Compound & Case & Method & d(P–Si) at the TS (bond formed) [Å] & d(Cl–Si) at the TS (bond formed) [Å] & TS bond length of the P–Cl bond that is cleaved [Å] & Minimum possible magnitude of the imaginary frequency at the saddle point [cm-1] \\
\hline
clean Si(111)-2×2 adatom surface & reaction PCl3(g) → PCl2* + Cl* (dissociative adsorption; PCl2 goes to the Si adatom and Cl to the Si rest atom) at an adatom and the nearest rest atom (bare Si and bare Si), 1.54 nm² slab cell & r2SCAN+rVV10 & 2.37 & 2.89 & 2.11 & 119 \\